Calculated properties

When the (1 0 0) wurtzite-derived MgGeN2 surface (t_film = 11.0 Å) is calculated with DFT (PBE) (remark: doubtful: it includes the strain energy of another functional's geometry), the E_surf is 1.63 J/m2.

When the (001) surface of Co3Cu2 (Immm) (12.1 Å film) is calculated with DFT-LDA, the E_surf is 3.29 J/m2.

In experiments on Ga (Cmce), the mean surface energy is 0.77 J/m² (293 K). We ran DFT-LDA on the (0 1 0) Ga-I surface (t_film = 11.5 Å) and found that its E_surf is 1.16 J/m2.

When the (11-20) surface of GaAlSb2 (P3m1) (6.6 Å film) is calculated with r2SCAN meta-GGA (remark: doubtful: it includes the strain energy of another functional's geometry), the E_surf is 0.57 J/m2.

When the (1 1 0) HfTaC2 surface (#123) (t_film = 9.0 Å) is calculated with DFT (PBEsol), the E_surf is 1.77 J/m2.

We ran MEAM (force field) on the (110) surface of L10 FePt (P4/mmm) (5.7 Å film) and found that its E_surf is 2.76 J/m2.

When the (100) surface of K2PdAs2 (Cmcm) (13.2 Å film) is calculated with RPBE (remark: doubtful: it includes the strain energy of another functional's geometry), the E_surf is 0.24 J/m2.

As measured, In (I4/mmm) has a mean surface energy of 0.674 J/m² (high temperature, near melting point). When the (1 1 0) bcc In surface (t_film = 15.7 Å) is calculated with PET-OMat-S (machine-learned potential), the E_surf is 0.26 J/m2.

When the (1 0 0) NbW2 surface (#139) (t_film = 4.8 Å) is calculated with DFT (PBEsol) (remark: doubtful: it includes the strain energy of another functional's geometry), the E_surf is 3.86 J/m2.

We ran DFT (PBE) on the (11-20) TaNbAsP surface (#156) (t_film = 8.4 Å) and found that its E_surf is 2.16 J/m2.

We ran r2SCAN meta-GGA on the (11-20) SnGe2Se2Te surface (#156) (t_film = 8.3 Å) (remark: doubtful: it includes the strain energy of another functional's geometry) and found that its E_surf is 0.21 J/m2.

When the (1 0 0) In3P2Sb surface (#119) (t_film = 8.6 Å) is calculated with DFT-LDA (remark: doubtful: it includes the strain energy of another functional's geometry), the E_surf is 0.64 J/m2.

We ran vdW-DF-cx on the (1 1 1) cuprite Cu2O surface (t_film = 4.9 Å) (remark: doubtful: it includes the strain energy of another functional's geometry) and found that its E_surf is 1.04 J/m2.

We ran PET-OMAD-S (machine-learned potential) on the (110) surface of LaNiSi (I41md) (5.9 Å film) and found that its E_surf is 0.99 J/m2.

When the (1 1 0) tetragonal SnP surface (t_film = 8.1 Å) is calculated with PET-MAD-S 1.6 (machine-learned potential), the E_surf is 0.53 J/m2.

We ran DFT (PBE) on the (0 0 1) VSi2 surface (#70) (t_film = 12.5 Å) (remark: doubtful: it includes the strain energy of another functional's geometry) and found that its E_surf is 1.94 J/m2.

When the (1 0 0) NiSi2P3 surface (#44) (t_film = 10.5 Å) is calculated with PET-OMat-S (machine-learned potential), the E_surf is 0.81 J/m2.

When the (11-20) NbSiC2 surface (#186) (t_film = 6.4 Å) is calculated with DFT (PBEsol), the E_surf is 1.66 J/m2.

We ran PET-OMat-S (machine-learned potential) on the (1 0 0) WCoSi surface (#62) (t_film = 12.0 Å) and found that its E_surf is 3.22 J/m2.

When the (0 0 1) anti-PbCl2-type Cs2Se surface (t_film = 5.3 Å) is calculated with DFT-LDA (remark: doubtful: it includes the strain energy of another functional's geometry), the E_surf is 0.18 J/m2.

When the (0 0 1) baddeleyite-type HfO2 surface (t_film = 7.8 Å) is calculated with DFT-LDA (remark: doubtful: it includes the strain energy of another functional's geometry), the E_surf is 1.90 J/m2.

When the (11-20) C40 MoSi2 surface (t_film = 8.4 Å) is calculated with DFT-LDA (remark: doubtful: it includes the strain energy of another functional's geometry), the E_surf is 2.51 J/m2.

We ran r2SCAN meta-GGA on the (010) surface of Ta2O5 (Cmmm) (6.4 Å film) (remark: doubtful: it includes the strain energy of another functional's geometry) and found that its E_surf is 0.78 J/m2.

We ran PBEsol+D3(BJ) on the (0 1 0) Cu2GeSe3 surface (#9) (t_film = 6.0 Å) (remark: doubtful: it includes the strain energy of another functional's geometry) and found that its E_surf is 0.70 J/m2.